Calculated properties

We ran HSE06 on r²SCAN geometries on an O atom (bonded to 1 Ga and 2 Zn; to 1 In, 1 Ga and 2 Zn without the defect; 2.38 Å from the defect) at an O vacancy holding two H (charge +2; as one H on metal and a hydroxyl; the missing O was bonded to 1 In, 1 Ga and 2 Zn; nearest metals In at 2.0 Å, Zn at 2.2 Å, Zn at 2.4 Å, Ga at 2.6 Å and Zn at 3.5 Å) in a-In–Ga–Zn–O with cation ratio In:Ga:Zn = 1:1:2 (remark: such values missed their lab check; a learned potential made the glass; includes a lasting rearrangement of the glass) and found that its ¹⁷O QCC (C_Q) is 5.37 MHz.

We ran HSE06 on r²SCAN geometries on an O atom (bonded to 2 Ga and 2 Zn; 3.97 Å from the defect) at an O vacancy holding two H (charge +2; as one H on metal and a hydroxyl; the missing O was bonded to 2 In, 1 Ga and 1 Zn; nearest metals Ga at 1.7 Å, Zn at 2.0 Å, In at 2.6 Å, In at 2.9 Å and Ga at 3.1 Å) in amorphous InGaZnO4 with a low mass density of 5.53 g cm⁻³ (remark: such values missed their lab check; a learned potential made the glass) and found that its ¹⁷O QCC (C_Q) is 3.95 MHz.

We ran DFT-r2SCAN on an O atom (bonded to 4 In; 3.08 Å from the defect) at interstitial H (charge +1; as a hydroxyl; nearest metals Zn at 2.3 Å, Zn at 2.6 Å, Zn at 2.7 Å, In at 2.8 Å and In at 2.8 Å) in a-In–Ga–Zn–O with cation ratio In:Ga:Zn = 4:2:3 (remark: such values missed their lab check; a learned potential made the glass) and found that its ¹⁷O QCC (C_Q) is -2.09 MHz and its asymmetry η_Q of the quadrupole coupling tensor is 0.07.

We ran DFT-r2SCAN on an O atom (bonded to 2 In and 1 Ga; to 3 In and 1 Ga without the defect; 2.71 Å from the defect) at an O vacancy (charge 0; the missing O was bonded to 1 In and 2 Ga; nearest metals Ga at 2.0 Å, In at 2.1 Å, Ga at 2.3 Å, In at 2.4 Å and In at 3.2 Å) in amorphous indium-gallium oxide (2:1 In:Ga) (remark: such values missed their lab check; a learned potential made the glass; the sign means little, as η is near 1) and found that its ¹⁷O QCC (C_Q) is -4.96 MHz and its asymmetry η_Q of the quadrupole coupling tensor is 0.92.

When an O atom (bonded to 1 In, 2 Ga and 1 Zn; 3.11 Å from the defect) at interstitial H (charge -1; as a hydroxyl; nearest metals Ga at 2.3 Å, Zn at 2.6 Å, Ga at 2.7 Å, Zn at 2.9 Å and Zn at 3.3 Å) in a-In–Ga–Zn–O with cation ratio In:Ga:Zn = 1:3:2 is calculated with DFT-r2SCAN (remark: such values missed their lab check; a learned potential made the glass; metals trap two of the electrons, and in HSE06 such forms are almost never as stable as charge +1), the ¹⁷O QCC (C_Q) is 2.67 MHz and the asymmetry η_Q of the quadrupole coupling tensor is 0.78.

When an O atom (bonded to 1 In, 1 Ga and 1 Zn; 3.61 Å from the defect) at an O vacancy holding two H (charge +2; as one H on metal and a hydroxyl; the missing O was bonded to 1 In and 3 Zn; nearest metals Zn at 1.7 Å, Zn at 2.2 Å, Zn at 2.2 Å, In at 2.5 Å and Zn at 3.0 Å) in a-In–Ga–Zn–O with cation ratio In:Ga:Zn = 2:1:3 is calculated with LAK on r²SCAN geometries (remark: such values missed their lab check; a learned potential made the glass), the ¹⁷O QCC (C_Q) is 4.00 MHz.

We ran LAK on r²SCAN geometries on an O atom (bonded to 2 In and 1 Zn at 1.90 to 2.13 Å) in a-In–Ga–Zn–O with cation ratio In:Ga:Zn = 2:1:1 (defect-free quenched configuration #3) (remark: such values missed their lab check; a learned potential made the glass) and found that its ¹⁷O QCC (C_Q) is 5.07 MHz.

When an O atom (bonded to 1 In, 1 Ga and 1 Zn; 1.81 Å from the defect) at interstitial H (charge -1; as a hydroxyl; nearest metals Zn at 2.4 Å, Zn at 2.4 Å, Zn at 2.6 Å, In at 2.9 Å and In at 3.0 Å) in a-In–Ga–Zn–O with cation ratio In:Ga:Zn = 2:1:2 is calculated with HSE06 on r²SCAN geometries (remark: such values missed their lab check; a learned potential made the glass; it may ionize in a larger cell; metals trap two of the electrons, and in HSE06 such forms are almost never as stable as charge +1; includes a lasting rearrangement of the glass), the ¹⁷O QCC (C_Q) is 4.38 MHz.

When an O atom (bonded to 4 In at 2.05 to 2.46 Å) in amorphous In-Ga-Zn oxide (In:Ga:Zn = 4:1:1) (defect-free, quenched sample 2) is calculated with HSE06 on r²SCAN geometries (remark: such values missed their lab check; a learned potential made the glass), the ¹⁷O QCC (C_Q) is -2.83 MHz.

When an O atom (bonded to 1 In and 3 Zn at 1.96 to 2.07 Å) in a-In–Ga–Zn–O with cation ratio In:Ga:Zn = 3:1:2 (defect-free quenched configuration #5) is calculated with DFT-r2SCAN (remark: such values missed their lab check; a learned potential made the glass), the ¹⁷O QCC (C_Q) is -3.11 MHz and the asymmetry η_Q of the quadrupole coupling tensor is 0.83.

When an O atom (bonded to 3 Ga; 2.91 Å from the defect) at an O vacancy (charge +2; the missing O was bonded to 3 Ga; nearest metals Ga at 1.8 Å, Ga at 2.2 Å, Ga at 2.4 Å, Ga at 2.4 Å and Ga at 3.2 Å) in Ga2O3 (amorphous) is calculated with LAK on r²SCAN geometries (remark: such values missed their lab check; a learned potential made the glass; includes a lasting rearrangement of the glass), the ¹⁷O QCC (C_Q) is 5.18 MHz.

When an O atom (bonded to 4 Zn at 1.92 to 2.03 Å) in amorphous In-Zn oxide (In:Zn = 1:5) (defect-free, quenched sample 2) is calculated with r²SCAN with semicore states (remark: such values missed their lab check; a learned potential made the glass), the ¹⁷O QCC (C_Q) is -2.24 MHz.

When an O atom (bonded to 3 In and 1 Ga; 2.87 Å from the defect) at interstitial H (charge -1; as a hydroxyl; nearest metals Ga at 2.4 Å, Ga at 2.5 Å, Ga at 2.5 Å, Ga at 2.8 Å and In at 2.9 Å) in amorphous indium-gallium oxide (1:1 In:Ga) is calculated with HSE06 on r²SCAN geometries (remark: such values missed their lab check; a learned potential made the glass; it may ionize in a larger cell; metals trap two of the electrons, and in HSE06 such forms are almost never as stable as charge +1; includes a lasting rearrangement of the glass), the ¹⁷O QCC (C_Q) is -2.93 MHz.

We ran HSE06 on r²SCAN geometries on an O atom (bonded to 1 Ga and 3 Zn at 1.88 to 2.07 Å) in amorphous Ga-Zn oxide (Ga:Zn = 1:2) (defect-free, quenched sample 2) (remark: such values missed their lab check; a learned potential made the glass) and found that its ¹⁷O QCC (C_Q) is 3.45 MHz.

We ran LAK on r²SCAN geometries on an O atom (bonded to 3 Ga at 1.79 to 1.91 Å) in amorphous gallium-zinc oxide (5:1 Ga:Zn) (defect-free quenched configuration #2) (remark: such values missed their lab check; a learned potential made the glass) and found that its ¹⁷O QCC (C_Q) is 4.78 MHz.

When an O atom (bonded to 2 In, 1 Ga and 1 Zn at 1.91 to 2.39 Å) in a-In–Ga–Zn–O with cation ratio In:Ga:Zn = 2:2:1 (defect-free quenched configuration #1) is calculated with r²SCAN with semicore states (remark: such values missed their lab check; a learned potential made the glass), the ¹⁷O QCC (C_Q) is -1.78 MHz.